Calculated properties

Within harmonic transition-state theory on RPBE//rev-vdW-DF2, the splitting of surface-bound RuCl into adsorbed ruthenium and chlorine atoms on Ru(0001) is found to have a log10 of the forward rate constant in s⁻¹ at 200 °C of 4.1, a log10 of the forward rate constant in s⁻¹ at 300 °C of 5.5, a log10 of the forward rate constant in s⁻¹ at 400 °C of 6.5 and a log10 of the backward rate constant in site⁻¹ s⁻¹ at 300 °C and unit coverages of 8.0.

Within scalar-relativistic CCSD(T), a pair of neutral As and Pd atoms in vacuum (lowest electronic state found, relative to the separated-atom limit) (remark: not checked against measurements) is found to have an interaction potential at an internuclear distance of 0.45 Å of 3166.5 eV, an interaction potential at an internuclear distance of 0.5 Å of 2249.9 eV, an interaction potential at an internuclear distance of 0.6 Å of 1205.6 eV, an interaction potential at an internuclear distance of 0.7 Å of 704.9 eV, an interaction potential at an internuclear distance of 0.8 Å of 434.2 eV and an interaction potential at an internuclear distance of 0.9 Å of 272.8 eV.

Si in place of Al in the a-Al₂O₃ stack between TiN(001) electrodes (3.0 Å off the electrode's outermost plane at interface 1, site: 4 O, 8.6×10¹³ per cm²) was studied in LAK (remark: one site in one model), where its Bader electron transfer from the defect to the electrode equals -0.71 and its Bader charge of the Si atom equals 1.81 e.

the gas-phase reaction Mo(iPrCp)2H2 → Mo(iPrCp)2H + H was studied in r2SCAN-D4//PBE0-D3(BJ) (remark: not checked against measurements), where its bond dissociation enthalpy, ΔH_298 equals 277.3 kJ/mol.

Within DFT-r2SCAN, a Ga atom (bonded to 4 O; to 5 O without the defect; 3.85 Å from the defect) at an O vacancy (charge +2; the missing O was bonded to 1 In and 2 Ga; nearest metals Ga at 2.2 Å, In at 2.5 Å, Ga at 2.7 Å, Ga at 3.2 Å and In at 3.7 Å) in amorphous InGaZnO₄ cooled from the melt at 3 K/ps (remark: such values missed their lab check; a learned potential made the glass; includes a lasting rearrangement of the glass) is found to have a C_Q(⁷¹Ga) of -15.9 MHz and a quadrupolar asymmetry parameter ηQ of 0.75.

Within r2SCAN on HSE06 geometries, B on Si's site next to interstitial Cr in diamond cubic Si (Fd-3m) (charge +1, spin 2, about Cs symmetry, nucleus: Si with 4 Si at 2.35 to 2.36 Å, 4.81 Å from the atom with the most spin, mean of 3 alike) is found to have a ∫(ρ↑ − ρ↓) dV over the atom's Voronoi cell of 0.016 electrons.

Within LAK + Landauer transport, Al solute at the bcc Mo Σ7 (321)[-111] STGB (solute in place of Mo, solute density per area 5.38 nm⁻²) (remark: the same calculation in r2SCAN missed its lab check on pure metals' clean boundaries; the solute changed the boundary's structure; may not be converged) is found to have an excess specific resistance relative to the clean boundary of 0.569 fΩ m², a Sharvin-corrected specific resistance of 1.37 fΩ m², a mean electron reflectivity of 61.1 % and an area-normalized Landauer conductance of 0.4458 ×10¹⁵ S/m².

Within transition-state theory on r2SCAN+rVV10, dichlorobis(cyclopentadienyl)hafnium adsorbed on a full inhibitor layer of acetic acid (bound by AcOH → C2H3O2* + ½ H2; 6.7 per nm²), less one molecule per cell, on bare Cu(111) (1.48 nm² cell) (remark: not checked against measurements; the inhibitors move aside, over an unknown barrier; with estimated vibrations) is found to have an Arrhenius Ea for molecular desorption at 250 °C of 0.57 eV, a log10 of the prefactor of molecular desorption in s⁻¹ at 250 °C of 17.6, a log10(k_des/s⁻¹) for molecular desorption at 150 °C of 10.8, a log10(k_des/s⁻¹) for molecular desorption at 250 °C of 12.2 and a log10(k_des/s⁻¹) for molecular desorption at 350 °C of 13.0.

Within DFT-PBEsol, tetragonal P42/nmc ZrO₂ with Ba substituting 3.12% of the cation sites and charge-compensating vacancies on 1.56% of the O sites (Zr₃₁BaO₆₃ SQS supercell, one configuration, matched to the polar phase's (111) plane at -2% biaxial strain, own lowest-energy orientation) (remark: not checked against measurements; the tetragonal cell is distorted, and is tetragonal only on average) is found to have a mean high-frequency relative permittivity of 5.47.

Within PBEsol on HSE06 geometries, the model's 5 O atoms bonded to two Hf in the amorphous HfO2 in a stack of Ge(001) with an overlayer of HfO₂ (remark: atoms' shifts narrowly missed their lab check; one small model of the interface) is found to have an average O 1s binding-energy shift in the initial-state approximation, referenced to the mean of the oxygen atoms inside the amorphous HfO₂ of -0.45 eV, a min. initial-state O 1s CLS (vs. a-HfO₂ interior average) of -0.78 eV and a highest initial-state contribution to the oxygen 1s binding-energy shift relative to the mean line inside the a-HfO₂ of -0.14 eV.

Within ωB97M-V/SMD//B3LYP-D4, the first transition state in the aqueous cleavage of the Si-C bond of Si(OH)3-CH2SiH3 (a cluster model of SiC or SiCO) by water (helped by ethylenediamine) (3 further explicit waters, etchant at 1 mol/L, associative path; at this point: Si-O forms and H transfer) is found to have a Si-C Wiberg bond order (bond to the leaving group) of 0.75, an IAO net charge q(Si) of the central atom of 1.76 e, an IAO-derived partial atomic charge on the C being displaced of -1.10 e and a Si-O Wiberg bond order (forming bond) of 0.37.

An O atom (neighbours Ga at 2.01 Å (which has 5 O), In at 2.07 Å (5 O), In at 2.08 Å (6 O), Zn at 2.18 Å (5 O)) in a-In–Ga–Zn–O with cation ratio In:Ga:Zn = 2:1:1 (quenched sample #2, defects: none, rearranged to lower energy, broadening: 1 eV, energy calibration: measured ZnO peak) was studied in r2SCAN with a full core hole (remark: such values missed their lab check; a learned potential made the glass), where its O K-edge absorption threshold (taken at a cross-section of 0.25 Mb) equals 532.23 eV, its centre of gravity of the oxygen K-edge X-ray absorption spectrum over 528–548 eV equals 538.60 eV, its location of the 1st of 3 maxima in the O K-edge absorption cross-section equals 534.6 eV, its energy of the 2nd of 3 maxima in the oxygen K-edge X-ray absorption spectrum equals 538.7 eV and its O K-edge absorption peak energy (3rd of 3 peaks) equals 541.7 eV.

Within DFT-r2SCAN, an O atom (bonded to 2 In and 1 Zn; 2.84 Å from the defect) at an O vacancy (charge 0; the missing O was bonded to 3 In and 1 Ga; nearest metals Ga at 1.8 Å, In at 2.0 Å, In at 2.4 Å, In at 2.5 Å and Ga at 3.5 Å) in a-In–Ga–Zn–O with cation ratio In:Ga:Zn = 2:1:2 (remark: not checked against measurements; a learned potential made the glass; with the core hole its sign may differ) is found to have an O 1s XPS binding energy shift (initial-state approximation) referenced to the mean of all O sites in the defect-free film of -0.19 eV and an initial-state O 1s core-level binding energy shift relative to the same atom in the defect-free structure of 0.44 eV.

An H atom (nearest O at 0.996 and 2.70 Å; its O has Ga at 1.91 Å (which has 5 O), Ga at 2.02 Å (6 O), Ga at 2.33 Å (5 O)) at interstitial H (charge 0; as a hydroxyl; nearest metals Ga at 2.1 Å, Ga at 2.5 Å, Ga at 2.6 Å, Ga at 3.0 Å and Ga at 3.0 Å) in am-Ga₂O₃ was studied in LAK on r2SCAN geometries (remark: a learned potential made the glass; it may ionize in a larger cell; this form is never the stable one in HSE06), where its s-projected atomic spin population (PAW sphere) equals -0.001 electrons.

SiFBr₂ → SiBr₂ + F (gas phase) was studied in CCSD(T)//ωB97X-D3(BJ) (remark: not checked against measurements), where its dissociation energy at 0 K equals 4.63 eV.

Within DFT-r2SCAN, a Si dangling bond (backed by two Si and one O) near the interface of HfO2 on Si(001) (0.6 Å into the Si from interface 2, the lower (001) face of Si against HfO2, total charge +1, reaction: Si-H + H on an anion → bare Si + H2) (remark: one path at one site in one model; the reactants have a lower arrangement; the same calculation in HSE06 missed its lab check) is found to have a relative energy of the initial configuration (zero: isolated neutral dangling bond + gaseous H₂ + hole at the top of the Si valence band) of -1.49 eV.

Within HSE06-D3(BJ)//r2SCAN+rVV10, the etch step (*O)2Si(OH)2 + HF(g) + NH3(g) → (*O)SiF(OH)2 + *OH + NH3(g) (HF breaking the Si-O back bond, with NH3 as the proton's relay) on SiO₂(0001) (α-quartz) with a surface hydroxyl density of 9.7 nm⁻² in the form of geminal silanols (1.44 nm^2 surface supercell) (remark: r2SCAN+rVV10 missed its lab check on barriers; a better way to the gas may need less; a lower path may exist) is found to have an overall energy barrier, desorption included (largest energy rise from any state to any later state) of 1.78 eV.

zirconium aluminum carbide (Zr₃Al₃C₅) (P6₃/mmc) (r2SCAN-optimized geometry) was studied in DFT-r2SCAN, where its ballistic-limit conductance per cross-sectional area, current crossing the (0001) plane equals 0.0355 ×10¹⁵ S/m², its ballistic-limit conductance per cross-sectional area, current crossing the (10-10) plane equals 0.284 ×10¹⁵ S/m², its ballistic-limit conductance per cross-sectional area, current crossing the (11-20) plane equals 0.286 ×10¹⁵ S/m² and its ballistic-limit conductance per cross-sectional area, current crossing the (10-11) plane equals 0.283 ×10¹⁵ S/m².

gaseous Ni(vtms)(CO)2 (name: dicarbonyl(vinyltrimethylsilane)nickel) was studied in binary-encounter-Bethe (BEB) theory on Hartree-Fock orbitals with an ωB97M-V threshold (remark: not checked against measurements; its ionization threshold is unsure; Hartree-Fock's electronic state may differ from DFT's), where its total electron impact ionisation cross-section at 8 eV equals 0.0287 Å², its total electron impact ionisation cross-section at 10 eV equals 0.215 Å², its total electron impact ionisation cross-section at 12 eV equals 0.670 Å², its total electron impact ionisation cross-section at 15 eV equals 2.16 Å², its total electron impact ionisation cross-section at 20 eV equals 6.54 Å² and its total electron impact ionisation cross-section at 30 eV equals 14.1 Å².

The reaction Si-N + H2S → Si-SH + H-N of one molecule with one Si-N bond in hydrogenated amorphous silicon nitride (SiN:H) with 20% H (modelled as Si44N62H26) (at one 1.77 Å bond picked as typical, with the attacked Si bonded to 1 H and 3 N, and the leaving N to 3 Si at angles of 106° and 126° to the bond) was studied in r2SCAN on r2SCAN+rVV10 geometries (remark: the same calculation in r2SCAN+rVV10 missed its lab check on reaction energies; the glass is a bond-switching model; other bonds change too), where its E(product) − E(empty glass) − E(free molecule) equals 2.42 eV.

Within HSE06 + Boltzmann transport with a constant mean free path, Li₇Pb₂ intermetallic (P-3m1) (r2SCAN-optimized geometry) (remark: the same calculation in r2SCAN missed its lab check; so anisotropic that a polycrystal's value can lie far from the mean) is found to have an ordinary RH at 295 K (H ∥ a, low-field limit, negative if electron-like) of 9.81 ×10⁻¹⁰ m³/C, a low-field ordinary RH (295 K, H ∥ c) of 8.45 ×10⁻¹⁰ m³/C and an orientation-averaged normal Hall coefficient at 295 K (low field, negative for n-type conduction) of 9.35 ×10⁻¹⁰ m³/C.

An H atom (neighbours Zn at 1.78 Å (which has 3 O), In at 1.90 Å (4 O); nearest O at 2.74 and 2.75 Å) at an O vacancy holding one H (charge +1; as H on metal; the missing O was bonded to 1 In and 3 Zn; nearest metals In at 1.9 Å, Zn at 2.0 Å, Zn at 2.0 Å, Zn at 2.3 Å and Zn at 3.4 Å) in amorphous In-Zn oxide (In:Zn = 1:3) was studied in LAK on r2SCAN geometries (remark: such values missed their lab check, which had only other elements; a learned potential made the glass; includes a lasting rearrangement of the glass), where its ²H C_Q equals 0.059 MHz and its quadrupolar asymmetry parameter ηQ equals 0.21.

a pair of neutral K and Cr atoms in vacuum (lowest electronic state found, relative to the separated-atom limit) was studied in scalar-relativistic Hartree-Fock (remark: not checked against measurements), where its interaction potential at an internuclear distance of 0.5 Å equals 915.7 eV, its interaction potential at an internuclear distance of 0.6 Å equals 538.8 eV, its interaction potential at an internuclear distance of 0.7 Å equals 312.8 eV, its interaction potential at an internuclear distance of 0.8 Å equals 188.0 eV, its interaction potential at an internuclear distance of 0.9 Å equals 122.0 eV and its interaction potential at an internuclear distance of 1 Å equals 83.29 eV.

bulk SiGe (F-43m) in which 3.7% of the germanium sites are occupied by boron (impurity density 8.7×10²⁰ cm⁻³) (atomically ordered alloy, neutral dopants on a regular lattice, r2SCAN cell of the dopant-free crystal, SOC off) was studied in LAK on r2SCAN geometries (remark: not checked against measurements), where its energy separation of the L valley from the lowest conduction band minimum in the undoped crystal equals 0.451 eV and its L-valley energy relative to the conduction band edge (doped minus undoped) equals -0.025 eV.

the reaction Sc(C2H5)Cp2* → ScCp2* + C2H5* on Al/Sc-terminated Al3Sc(111) was studied in RPBE//rev-vdW-DF2 (remark: the saddle has no imaginary mode on a rigid slab), where its activation energy (Ea) relative to the adsorbed reactant state equals 0.00 eV.

Si-doped anatase TiO₂ (1 Si replacing Ti per 8 f.u.) ((001) layer biaxially strained by -2%, P-42m space group) was studied in DFT-PBEsol (remark: not checked against measurements), where its lowest zone-centre optical mode frequency (24-atom cell, LO–TO splitting neglected) equals 42 cm⁻¹ and its highest Γ-point optical phonon frequency (24-atom cell, without LO-TO splitting) equals 861 cm⁻¹.

Within ωB97M-V//ωB97X-D3(BJ), the gas-phase dissociation MoCl5(NHtBu)⁻ (in loosely held pieces) → MoCl4(NHtBu)⁻ + Cl (remark: not checked against measurements; far from the other functionals) is found to have a fragmentation energy at 0 K of 2.46 eV.

The Cᵢ defect in m-hafnium(IV) oxide (charge -1, spin 1/2, about C1 symmetry, nucleus: Hf with 7 O at 2.11 to 2.31 Å and 1 C at 2.17 Å, 2.17 Å from the atom with the most spin) was studied in DD-PBE0 on HSE06 geometries (remark: this charge is never the stable one), where its ∫(ρ↑ − ρ↓) dV over the atom's Voronoi cell equals 0.022 electrons.

diamond-structure Si (Fd-3m) in which Sb replaces 0.781% of the atoms (N_Sb = 3.9×10²⁰ cm⁻³) (regularly spaced neutral dopants, constrained to the pristine r2SCAN cell, no SO coupling) was studied in LAK on r2SCAN geometries (remark: not checked against measurements), where its Fermi energy measured from the bottom of the conduction band in the dopant-free host with as many added electrons and a uniform neutralizing background equals 0.158 eV.

Within PBEsol + Boltzmann transport with a constant mean free path, Chevrel phase LiMo6Se8 (R-3) (r2SCAN structure) (remark: the same calculation in r2SCAN missed its lab check; the mean Hall coefficient's sign depends on the scattering that is assumed) is found to have an ordinary RH at 295 K (H ∥ a, low-field limit, negative if electron-like) of 0.561 ×10⁻¹⁰ m³/C, a low-field ordinary RH (295 K, H ∥ c) of -6.45 ×10⁻¹⁰ m³/C and an orientation-averaged normal Hall coefficient at 295 K (low field, negative for n-type conduction) of -1.78 ×10⁻¹⁰ m³/C.

Within optB88-vdW//rev-vdW-DF2, an adlayer of CN on Si-terminated PtSi(011) (axes b < a < c) (cell cross-section 1.58 nm^2) (remark: not checked against measurements; the surface itself rearranges; at best metastable in rev-vdW-DF2; a forced packing, past saturation; may be far too high, as forms that rebuild the surface were set aside) is found to have a mean formation energy per adsorbate at 11.4 per nm², referenced to CH₄(g), NH₃(g) and H₂(g) of 3.13 eV.

Within LAK ΔSCF on r2SCAN geometries, an In atom (with a share of the trapped electrons; neighbours O at 2.06, 2.11 and 2.41 Å; nearest metal Zn at 2.57 Å; 2.63 Å from the defect) at interstitial H (charge -1; as a hydroxyl; nearest metals Zn at 2.4 Å, Zn at 2.4 Å, In at 2.6 Å, Zn at 2.7 Å and Zn at 2.7 Å) in amorphous In-Ga-Zn oxide (In:Ga:Zn = 1:3:6) (remark: not checked against measurements; a learned potential made the glass; metals trap two of the electrons, and in HSE06 such forms are almost never as stable as charge +1; without the cell's charged background, about 0.2 eV higher per unit of positive charge) is found to have an In 3d BE shift vs. mean In BE of the defect-free film of -0.37 eV.